Task: estimate the DD-RSH-CAM result for boron incorporated on the silicon sublattice (BSi) in zircon-type ZrSiO4.
Answer: distance from the B atom to its nearest neighbour, O (charge +2) 1.32 Å, displacement of the B atom from the lattice site (charge +2) 0.54 Å, distance from the B atom to its nearest neighbour, O (charge +1) 1.37 Å, displacement of the B atom from the lattice site (charge +1) 0.38 Å, distance from the B atom to its nearest neighbour, O (charge 0) 1.44 Å and displacement of the B atom from the lattice site (charge 0) 0.21 Å

Task: estimate the DFT-HSE06 result for the boron interstitial (B_i) in MgZnO2 (magnesium zinc oxide) [No. 26] (ordered alloy).
Answer: distance from the B atom to its nearest neighbour, O (charge +3) 1.39 Å and distance from the B atom to its nearest neighbour, O (charge +1) 1.36 Å